[ωB97M-V//ωB97X-D3(BJ)] gaseous SiFCl, name: chlorofluorosilylene: proportion of Si 3s character in the vertically ionised molecular orbital = 42 %, proportion of Cl 3p character in the vertically ionised molecular orbital = 26 %, proportion of Si 3p character in the vertically ionised molecular orbital = 21 %, proportion of F 2p character in the vertically ionised molecular orbital = 8 %, root-mean-square orbital radius r_rms of the electron removed by vertical ionization = 1.7 Å
[ωB97M-V//ωB97X-D3(BJ)] gaseous SiO(OH), name: hydroxooxosilicon: proportion of Si 3s character in the vertically ionised molecular orbital = 36 %, proportion of O 2p character in the vertically ionised molecular orbital = 33 %, proportion of Si 3p character in the vertically ionised molecular orbital = 20 %, weight of the vertical-ionisation hole orbital outside the span of the occupied free-atom shells = 5 %, root-mean-square orbital radius r_rms of the electron removed by vertical ionization = 1.6 Å